| crystal | space group | case | functional | ∫(ρ↑ − ρ↓) dV over the atom's Voronoi cell [electrons] |
|---|---|---|---|---|
| monoclinic HfO2 | P21/c | Ti on Hf's site next to Zr on Hf's site, charge -1, spin 1/2, about C1 symmetry, nucleus: Zr with 7 O at 2.03 to 2.29 Å, part of the defect, 3.85 Å from the atom with the most spin | DD-PBE0 on HSE06 geometries | 0.004 |